Calculated properties

r2SCAN ΔSCF on HSE06 geometries run on amorphous HfO2 film on amorphous SiO2, Hf atom (bonded to 5 O at 1.94 to 2.15 Å; 2.2 Å from the defect's centre; 0.8 Å into the amorphous HfO2 from the interface) at an O vacancy (charge +1; spin moment 1 μB; 2.7 Å into the amorphous HfO2 from the interface) in a stack (remark: atoms' shifts narrowly missed their lab check; one small model of the interface; the mean of any spin-split line; includes a wider rearrangement of the stack; includes a move of the unpaired electrons, which photoemission may not show; the frozen core made Hf's shifts 21% too large in test molecules) finished: core-level Hf 4f binding-energy shift (relative to the mean line inside the amorphous HfO2 without the defect) = -0.27 eV
r2SCAN ΔSCF run on monoclinic hafnium(IV) oxide in P2_1/c, No. 14, Zr-on-Hf substitution complexed with a vacancy on the O sublattice (Zr_Hf–V_O), charge 0, on the O site with 4 Hf at 2.14 to 2.25 Å, atom: Hf with 6 O at 2.05 to 2.21 Å, 2.1 Å from the defect (remark: such values missed their lab check, which had only other elements; the frozen core may make Hf's shifts 10 to 20% too large) finished: core-level Hf 4f binding-energy shift (relative to the perfect crystal) = -0.52 eV, initial-state part of the Hf 4f shift (relative to the perfect crystal) = -0.11 eV, final-state (screening) part of the Hf 4f shift (relative to the perfect crystal) = -0.41 eV
LAK ΔSCF on r2SCAN geometries run on amorphous HfO2 between TiN(001) electrodes with 5.2 more O per nm², Hf atom (bonded to 5 O at 2.00 to 2.14 Å and 1 F at 2.06 Å; bonded to the added F; 3.1 Å into the amorphous HfO2 from the electrode's outer plane) at interstitial F (2.5 Å into the amorphous HfO2 from the electrode's outer plane) in a stack (remark: atoms' shifts narrowly missed their lab check; one small model of the interface; the stack has a lower, rebuilt form; includes a wider rearrangement of the stack; atoms move off their sites; the shift's zero is unsure by a few tenths of an eV; the frozen core made Hf's shifts 21% too large in test molecules) finished: core-level Hf 4f binding-energy shift (relative to the mean line 3 to 5.5 Å from the metal in the amorphous HfO2 without the defect) = -0.10 eV
HSE06 ΔSCF on r2SCAN geometries run on monoclinic hafnium zirconate (HfZrO4) in Pc, No. 7, C-on-O substitution complexed with H at an interstitial site (C_O–H_i), polar orthorhombic phase, Hf and Zr in alternate (001) planes, charge -3, on the O site with 2 Hf at 2.13 to 2.25 Å and 2 Zr at 2.13 to 2.26 Å, atom: Hf with 1 H at 2.03 Å, 1 C at 2.10 Å and 6 O at 2.11 to 2.50 Å, 2.0 Å from the defect (remark: such values missed their lab check, which had only other elements; the frozen core may make Hf's shifts 10 to 20% too large) finished: core-level Hf 4f binding-energy shift (relative to the perfect crystal) = -1.52 eV
HSE06 ΔSCF run on orthorhombic Hf0.5Zr0.5O2(100) on amorphous SiO2, Hf atom (bonded to 8 O at 2.07 to 2.51 Å; 1.1 Å into the orthorhombic Hf0.5Zr0.5O2 from the interface) in a stack (remark: atoms' shifts narrowly missed their lab check; one small model of the interface; the alloy is an ordered stand-in; the frozen core made Hf's shifts 21% too large in test molecules) finished: core-level Hf 4f binding-energy shift (relative to the mean line inside the orthorhombic Hf0.5Zr0.5O2) = 0.41 eV
HSE06 ΔSCF run on amorphous HfO2 on amorphous Al2O3, Hf atom (bonded to 6 O at 1.92 to 2.23 Å; 3.0 Å from the defect's centre; 5.9 Å into the amorphous HfO2 from the interface) at interstitial H (charge +1; 4.7 Å into the amorphous HfO2 from the interface) in a stack (remark: atoms' shifts narrowly missed their lab check; one small model of the interface; the frozen core made Hf's shifts 21% too large in test molecules) finished: core-level Hf 4f binding-energy shift (relative to the mean line inside the amorphous HfO2 without the defect) = -0.17 eV
PBEsol ΔSCF on HSE06 geometries run on HfO2 on Si(001), Hf atom (bonded to 6 O at 1.95 to 2.54 Å; 5.3 Å into the amorphous HfO2 from the interface) in a stack (remark: atoms' shifts narrowly missed their lab check; one small model of the interface; a final state kept from drawing electrons into an empty level; the frozen core made Hf's shifts 21% too large in test molecules) finished: core-level Hf 4f binding-energy shift (relative to the mean line inside the amorphous HfO2) = 0.28 eV, initial-state part of the Hf 4f shift (relative to the mean line inside the amorphous HfO2) = 0.29 eV, final-state (screening) part of the Hf 4f shift (relative to the mean line inside the amorphous HfO2) = -0.01 eV